Calculated properties

formula; space group; case; functional; remark; result
hydroxylated α-Al2O3(0001) with 15.3 bridging OH/nm²; -; "reaction O-H* + O-SiH2(NHtBu)* → (O)2SiH2* + tBuNH2 (later ligand exchange; following O-H* + SiH2(NHtBu)2 → O-SiH2(NHtBu)* + tBuNH2; the grafted Si is bonded to one O of the surface), 1.37 nm² slab cell"; RPBE//r2SCAN+rVV10; "not checked against measurements; the by-product is still bonded"; ΔE_rxn (adsorbed products, before desorption) 0.63 eV
a free-standing (211) film of 5 cation layers cut from antipolar orthorhombic (Pbca) HfO2; -; indexed on a 10.0 × 5.2 × 5.0 Å cell, at -1.5% biaxial strain, bare; r2SCAN+rVV10; not checked against measurements; "specific surface energy (mean of both faces, relative to the equally strained crystal) 1.56 J/m²; ΔE vs. unstrained bulk m-phase (P21/c) 468.5 meV per cation; excess energy of the equally strained parent bulk over the zero-strain bulk monoclinic polymorph (P21/c) 45.7 meV per cation; absolute vacuum-level difference between the two surfaces 0.00 eV"
amorphous phase of In-Ga-Zn-O with 1:1:4 cation stoichiometry; -; "O atom (neighbours Ga at 1.85 Å (which has 3 O), Zn at 1.92 Å (4 O), In at 2.14 Å (6 O); 3.21 Å from the defect) at an O vacancy (charge +1; the missing O was bonded to 1 Ga and 2 Zn; nearest metals Zn at 1.8 Å, Ga at 1.9 Å, Zn at 2.3 Å, Zn at 3.5 Å and Zn at 3.6 Å)"; HSE06 on r2SCAN geometries; "a learned potential made the glass; this form is never the stable one in HSE06"; "l = 0 component of the spin population in the atom's PAW augmentation sphere 0.003 electrons; p component of the local spin magnetization in the PAW sphere 0.051 electrons"
Ge; No. 227; stretched along [111], otherwise unconstrained; DFT (r2SCAN); this method missed its lab check; "ideal tensile strength (ITS, first local maximum in true stress) 14.5 GPa; ideal strength to Young's modulus ratio 0.095"
gas-phase oxidative addition Rh(C2H4)Cp + NH3 → RhH(C2H4)(NH2)Cp; -; -; ωB97X-D3(BJ); -; charge on the rhodium centre in the product by Hirshfeld partitioning 0.39 e
bare W(110) versus amorphous Si3N4 with 4.3 NH2 and 4.3 NH per nm²; -; "initial uptake of bis(cyclopentadienyl)dimethylhafnium after the inhibitor acetic acid (100 Pa; a full layer wherever it stays), precursor at 10 Pa"; transition-state theory on r2SCAN+rVV10 (no better than guessing on published processes); "this method missed its lab check on sticking probabilities; first steps on ideal surfaces, not a film's selectivity; one patch of a glass that a learned potential made; the slab has a lower form; this approach missed its lab check on selectivity; uptake on Si3N4 is rough; uptake on W(110) may be too low"; "log10 of the ratio of the uptake rate on W(110) to that on Si3N4 at 150 °C -66.1; log10 of the ratio of the uptake rate on W(110) to that on Si3N4 at 250 °C -53.7; log10 of the ratio of the uptake rate on W(110) to that on Si3N4 at 350 °C -45.2"
H loss from cyclic CCHCHCHCH* to cyclic CCCHCHCH* and adsorbed H on Si-terminated NbSi2(10-12); -; -; optB88-vdW//rev-vdW-DF2; "not checked against measurements; the surface itself rearranges"; reaction energy at infinite separation of the adsorbed species -0.38 eV
surface step SiH4* + I* ⟶ SiH3* + HI* on tetragonal MoSi2(112) terminated by Si; -; -; optB88-vdW//rev-vdW-DF2; not checked against measurements; reaction energy at infinite separation of the adsorbed species 0.75 eV
a single Mo adatom at a close-packed step, with In in every second site of its edge, of Mo(110); -; -; transition-state theory on RPBE with r2SCAN+rVV10's prefactor; "the same calculation in r2SCAN+rVV10 missed its lab check on barriers; the adatom is metastable, as it's lower once it enters or rearranges the surface; the added element's arrangement is assumed"; "single-path rate of terrace migration by hopping at 25 °C 570 s⁻¹; single-path rate of terrace migration by hopping at 100 °C 46000 s⁻¹; single-path rate of terrace migration by hopping at 250 °C 7e+06 s⁻¹; single-path rate of terrace migration by hopping at 400 °C 1.1e+08 s⁻¹"
polar o-HfO2 with 3.12% of the cations replaced by Ca and 1.56% of the O sites left vacant as compensation; -; 0 GPa, Hf31CaO63 quasirandom supercell, single configuration, single domain, 1-axis on the long axis, 3-axis on the polarization vector as defined from cubic fluorite; DFT (r2SCAN); not checked against measurements; "C11 373 GPa; C22 399 GPa; C33 398 GPa; C23 130 GPa; C13 111 GPa; C12 144 GPa"
amorphous phase of In-Ga-Zn-O with 3:1:1 cation stoichiometry; -; "In atom (bonded to 5 O; 2.97 Å from the defect) at an O vacancy holding one H (charge +1; as H on metal; the missing O was bonded to 1 In and 3 Zn; nearest metals Zn at 2.0 Å, Zn at 2.1 Å, Zn at 2.4 Å, In at 2.5 Å and In at 3.0 Å)"; DFT (r2SCAN); "such values missed their lab check, which had only other elements; a learned potential made the glass"; "¹¹⁵In quadrupolar coupling constant C_Q -173 MHz; η (EFG) 0.57"
transition state for formation of Al(SiH3)F2 and SiH3F from AlF3 and Si2H6 by homogeneous vapor-phase silylation; -; singlet PES; ωB97X-D3(BJ); -; "imaginary frequency magnitude 318 cm^-1; d(Al–Si) of the additional bond between the reactants 2.79 Å; Mayer bond index of the additional Al–Si bond joining the two reactants 0.20; sum of Hirshfeld charges on the atoms of the first reactant -0.18 e"